Calculated properties

- La6Cu2SiGeSe14 (space group No. 143), uniaxial strain ε = -1.2% along [1-100]: DFT-r2SCAN cell length c 6.192 Å, theoretical density 5.833 g/cm³, average nearest-neighbor distance ⟨d_NN⟩ 2.497 Å, d_min(Ge–first shell) 2.328 Å, longest Ge bond length in the first coordination shell 2.374 Å, average lateral strain 0.350 %
- NbIrCoAl (space group No. 216): PET-OMat-S (machine-learned potential) formation energy per atom -0.55 eV/atom
- SrPdPt2O6 (space group No. 65): optB88-vdW formation energy per atom -1.29 eV/atom
- BaPtSn3 (space group No. 107): MACE-MPA-0 (machine-learned potential) formation energy per atom -0.68 eV/atom
- YWN3 (space group No. 6), (001) biaxial strain, ε_∥ = +2.4%, ε_⊥ = 0: DFT-HSE06 computed band gap E_g 1.77 eV
- ordered TiS0.5Se1.5 (space group No. 6): r2SCAN+D3(BJ) electronic density of states near the Fermi level (within about 0.2 eV) 0.186 states/eV per atom
- MgPb2Se3 (space group No. 164): DFT-r2SCAN formation energy per atom -0.90 eV/atom
- c-zirconium(IV) nitride (space group No. 220), under biaxial strain of +1% in the (001) plane: r2SCAN+SOC energy difference ΔE with respect to the unstrained lattice 2.493 meV atom⁻¹, ⟨σ_∥⟩ (tension positive) 3.547 GPa
- PbMnF6 (space group No. 148): DFT-r2SCAN directionally averaged hole effective mass (harmonic mean) 3.240 m0, max. atomic spin moment m_s 2.575 Bohr magnetons
- LaFe2Si2 (space group No. 139): WC mean atomic volume 15.8 Å^3/atom
- CaIn2PbBr6 (space group No. 146): sX-LDA computed minimum direct band gap 3.418 eV
- GaAlP2 (space group Pmm2): DFT-PBEsol Voigt–Reuss–Hill shear modulus 49.28 GPa, VRH Young's modulus 124.1 GPa, Poisson's ratio (Voigt–Reuss–Hill average) 0.259, empirically predicted hardness H_V 7.442 GPa, isotropic aggregate V_P 6.832 km/s